La<sub>4</sub>Ga<sub>4</sub>SeS (No. 12) by PBEsol => lowest optical phonon at the zone centre (negative if imaginary) 84.65 cm⁻¹
Ba<sub>2</sub>OTe (No. 129) by r2SCAN => lowest optical phonon at the zone centre (negative if imaginary) 36.52 cm⁻¹